{"compound": "glassy CaMgSi2O6", "system": "reaction Mg-O + HF → Mg-F + H-O of one molecule with one Mg-O bond, at one 2 Å bond picked for a low transition state, with the attacked Mg bonded to 5 O, and the leaving O to 1 Si, 2 Mg and 1 Ca at angles of 93°, 113° and 118° to the bond", "method": "PBE0-D3(BJ) on r²SCAN+rVV10 geometries", "remark": "a learned potential made the glass", "calculated Γ-point band gap of the cell before the molecule is introduced [eV]": 6.59}
{"compound": "amorphous InGaZnO4", "system": "reaction Ga-O + NH3 → Ga-NH2 + H-O of one molecule with one Ga-O bond, at one 1.84 Å bond picked as typical, with the attacked Ga bonded to 4 O, and the leaving O to 2 Ga and 1 Zn at angles of 118° and 122° to the bond", "method": "PBE0-D3(BJ) on r²SCAN+rVV10 geometries", "remark": "a learned potential made the glass; the attacked bond doesn't fully break", "calculated gamma-point energy gap of the simulation cell at the TS geometry [eV]": 2.79, "calculated Γ-point band gap of the product supercell [eV]": 2.77}
{"compound": "glassy GeO2", "system": "reaction Ge-O + CH3OH → Ge-OCH3 + H-O of one molecule with one Ge-O bond, for one 1.77 Å Ge–O bond chosen for its low-energy transition state, attacked Ge coordinated by 4 O, leaving O by 2 Ge, Ge–O–Ge angle 124°", "method": "PBE0-D3(BJ) on r²SCAN+rVV10 geometries", "remark": "a learned potential made the glass", "calculated Γ-point band gap of the cell before the molecule is introduced [eV]": 6.01, "calculated cell bandgap at the Γ point with the molecule adjacent, prior to reaction [eV]": 5.74, "calculated gamma-point energy gap of the simulation cell at the TS geometry [eV]": 5.60, "calculated Γ-point band gap of the product supercell [eV]": 5.53}
{"compound": "glassy GeSe2", "system": "reaction Se-Se + H2S → Se-SH + H-Se of one molecule with one Se-Se bond, representative site, Se–Se bond 2.35 Å, attacked Se bound to 1 Se and 1 Ge, leaving Se bound to 1 Se and 1 Ge at 94° to the bond", "method": "PBE0-D3(BJ) on r²SCAN+rVV10 geometries", "remark": "a learned potential made the glass", "calculated Γ-point band gap of the cell before the molecule is introduced [eV]": 2.59, "calculated cell bandgap at the Γ point with the molecule adjacent, prior to reaction [eV]": 2.58, "calculated Γ-point band gap of the product supercell [eV]": 2.58}